DFT results

| Compound | Space group | Case | Method | Remark | Theoretical strength as a fraction of the shear modulus (τth/μ) |
|---|---|---|---|---|---|
| silicon nitride (Si3N4) | P6_3/m | structure type β-Si3N4, shear loading on (0001) parallel to [-12-10], other σij = 0 | DFT-r2SCAN | this method missed its lab check | 0.280 |
| nickel monosilicide (NiSi) | Pnma | MnP structure with b < a < c, sheared on the (101) plane in the [010] direction, remaining stresses relaxed to zero | DFT-r2SCAN | this method missed its lab check; not well converged with the k-mesh, so an early peak may not be real | 0.097 |